Simulation summary

CaAuInGa (space group Cmc21) by DFT-r2SCAN => energy of formation -0.6 eV per atom